Simulation summary

Task: estimate the TASK result for the oxygen vacancy (V_O) close to the interface of arsenic-terminated In0.5Ga0.5As(001) with Al2O3 (3.0 Å into the amorphous Al2O3 from interface 2, the lower As-terminated (001) face of In0.5Ga0.5As against Al2O3, at a site bonded to 3 Al) (remark: one site in one model; shallow levels aren't counted; includes a wider rearrangement of the stack).
Answer: thermodynamically stable charge state for all Fermi levels in the In0.5Ga0.5As gap 0.00 e